At the HSE06 on r²SCAN geometries level, an O atom (bonded to 3 In and 1 Ga; 3.35 Å from the defect) at an O vacancy (charge +2; the missing O was bonded to 2 In and 2 Ga; nearest metals In at 2.1 Å, Ga at 2.4 Å, Ga at 2.5 Å, In at 2.5 Å and Ga at 3.6 Å) in amorphous In-Ga-O with In:Ga = 1:2 (remark: such values missed their lab check; a learned potential made the glass; the sign means little, as η is near 1) shows a C_Q (e²qQ/h) of ¹⁷O of 1.90 MHz.

At the HSE06+D3(BJ)//r²SCAN+rVV10 level, ZnO(10-10)-supported Ag_2 (clean surface, wurtzite phase) (lowest-lying isomer found, unreacted with the support) (remark: the same calculation in r2SCAN+rVV10 missed its lab check) shows a cluster binding energy per atom vs. separated adatoms on the surface (positive = bound) of 0.77 eV, a binding energy of one atom to the rest of the adsorbed cluster, relative to an isolated adatom (positive if bound) of 1.53 eV and an energy released per atom on forming the adsorbed cluster from free gas-phase atoms (positive if exothermic) of 1.89 eV.

According to r²SCAN+rVV10, the reaction Al-O + H2O → Al-OH + H-O of one molecule with one Al-O bond in Zr2Al2O7 in the amorphous state (for cleavage of one typical Al–O bond of length 1.81 Å, Al center bound to 5 O, departing O bound to 1 Al and 2 Zr, angles at O of 112° and 133° to the bond) (remark: a learned potential made the glass; the attacked bond doesn't fully break) has a theoretical Γ-point band gap of the product supercell of 3.87 eV.

At the rev-vdW-DF2 level, B in place of one N atom 2.4 Å below the N-terminated ε-TaN(10-11) surface (remark: this method missed its lab check on pure metals) shows a substitution energy (B taken from gaseous BH3 minus 3/2 H2, N returned to gaseous NH3 minus 3/2 H2) of 0.61 eV and an impurity segregation energy, E(this site) − E(same site type 4.8 Å deep) of -0.39 eV.

At the RPBE//rev-vdW-DF2 level, the reaction Mo(PhMe)2* + O* → Mo(cyclo[C(CH2)CHCHCHCHCH])(PhMe)* + OH* on Mo(110) (remark: this method puts whole depositions too far uphill) shows a ΔEr (each adsorbed species calculated separately) of -0.97 eV.

At the ωB97X-D3(BJ) level, gaseous SnMe3(NHtBu) (name: (tert-butylamido)trimethyltin) shows a tin–carbon distance (centre to ligand) of 2.130 Å, a distance between Sn and N of 2.031 Å, a minimum C-Sn-C angle of 110 °, a largest angle subtended at Sn by two C atoms of 111 °, a smallest C–Sn–N valence angle of 103 ° and a maximum C-Sn-N angle of 114 °.

According to PBEsol ΔSCF on r²SCAN+rVV10 geometries, a C atom (in C4H4S; bonded to H, C and S, and to Al and Ru of the surface) of reacted thiophene (rearranged) on clean (110)-oriented RuAl surface (adsorbate coverage of 1.00 per nm²) (remark: its lab check passed, but had no case like this; other products may be lower) has a C 1s binding energy (referenced to the Fermi level, calibrated to one measured line) of 284.58 eV.

According to optB88-vdW//rev-vdW-DF2, the reaction IrCp(CO)2* → IrCp(CO)* + CO* on Ir(111) (remark: the same calculation in rev-vdW-DF2 missed its lab check) has an activation energy (Ea) relative to the adsorbed reactant state of 0.27 eV and an ETS relative to the gas-phase reactant of -3.18 eV.

At the B3LYP-D4/C-PCM with no outer waters level, C4H5O4⁻ dissolved in water (singlet, protonated at carboxyl O; ligand, in any protonation state: succinate) shows an internuclear distance between the most positively charged H and the O bonded to it of 0.976 Å and an E_ZPE of 242.4 kJ/mol.

At the r²SCAN on HSE06 geometries level, a complex of a fluorine atom occupying an oxygen lattice site and a vacant aluminum site (F_O–Va_Al) in alpha-Al2O3 [R-3c] (charge 0, spin 1, about C1 symmetry, nucleus: F with 3 Al at 1.85 to 2.06 Å, part of the defect, 3.1 Å from the atom with the most spin) (remark: in a test radical the isotropic part was over 25% off the all-electron value) shows a ¹⁹F isotropic hyperfine interaction A_iso of -1.37 MHz and a ¹⁹F axial hyperfine parameter (A∥ − a_iso)/2 of 2.78 MHz.

According to B2GP-PLYP-D3(BJ)//ωB97X-D3(BJ), the gas-phase ion-pair formation e⁻ + RhMe(CO)2 → Rh(CO)2⁺ + CH3⁻ + e⁻ (remark: not checked against measurements; a ground state's spin is unsure) has a reaction threshold energy from thermochemistry at 0 K of 10.31 eV.

According to LAK on r²SCAN geometries, an O atom (bonded to 1 In and 2 Ga; 2.38 Å from the defect) at interstitial H (charge -1; as H on metal; nearest metals Zn at 1.7 Å, Ga at 1.7 Å, Ga at 3.1 Å, In at 3.4 Å and In at 3.4 Å) in InGaZnO4 in the amorphous state (remark: such values missed their lab check; a learned potential made the glass; usually not the lowest form at this charge; includes a lasting rearrangement of the glass) has a C_Q (e²qQ/h) of ¹⁷O of 5.42 MHz.